Formula	Symmetry	System	measured	Theory	Remark	Conduction band minimum below the vacuum level [eV]
orthorhombic Ag2Se(001) slab	-	slab thickness = 3.8 Å	-	GGA-PBE	-	3.97
Cd5STe4	R3m	(11-20) surface, 4.5 Å film	-	PBE+D3	-	3.05
ordered Sn0.5Ge0.5Te(010) slab	Cm	slab thickness = 8.6 Å	-	GGA-PBEsol	-	4.06
HfThSi2O8	I-4m2	(100) surface, 3.4 Å film	-	r²SCAN+rVV10	-	3.06
ordered Ga0.5Al0.5N(100) slab	Pmn2_1	slab thickness = 7.9 Å	-	HSE06@PBE	-	3.27
ordered In0.75Ga0.25S	-	nanosheet	-	PBE+D3(BJ)	doubtful	4.76
Ag2BrI	R3m	(11-20) surface, 4.5 Å film	-	RPBE+D3	-	2.93
Cd2ZnTe3(010) slab	Imm2	slab thickness = 20.2 Å	-	GGA-PBEsol	-	4.04
hexagonal GeO2(0001) slab	-	slab thickness = 9.6 Å	-	PBE+D3(BJ)	-	4.67
SrBiS2F	-	nanosheet	-	rev-vdW-DF2	-	4.47
ordered In0.5Ga0.5P0.5As0.5(11-20) slab	R3m	slab thickness = 10.4 Å	-	PBEsol+D3(BJ)	-	4.01
CdCl2	R-3m	sheet, 1 layer	-	HSE06@PBE	-	3.68
C(10-11) slab	R-3	10.3 Å slab, dangling bonds saturated with H	-	r²SCAN+D3(BJ)-ATM	-	0.65
AgCuF4(001) slab	P2_1/c	slab thickness = 5.7 Å	-	DFT-LDA	-	7.44
Sn3S4Se2	C2/m	sheet, 2 layers	-	GGA-PBE	-	5.22
PbZrBr6	P312	nanosheet, 3 ML	-	DFT-LDA	-	4.54
wurtzite AlN(10-10) slab	P6_3mc	slab thickness = 8.1 Å	AlN (P63mc): electron affinity 1.9 eV	PBEsol+D3(BJ)	-	3.14
ordered CaSe0.5Te0.5(11-20) slab	R3m	slab thickness = 9.5 Å	-	HSE06@PBE	-	2.50
Mg2ZnO3(001) slab	I4/mmm	slab thickness = 6.3 Å	-	DFT-LDA	-	2.69
MgO2(11-20) slab	R-3m	slab thickness = 6.3 Å	-	r²SCAN	-	2.00
Rb2CaH4	-	(001) thin film, thickness ≈ 15 Å, Cl substituted for the outermost H	-	rev-vdW-DF2	-	1.80
Zr2Rh2BiSb(11-20) slab	R3m	slab thickness = 9.0 Å	-	GGA-PBE	-	3.76
ordered In0.25Ga0.25Al0.5Sb(11-20) slab	R3m	slab thickness = 8.8 Å	-	GGA-PBE	-	4.00
BiSbSeTe2	R3m	nanosheet, 1L nanosheet	-	r²SCAN	doubtful	4.23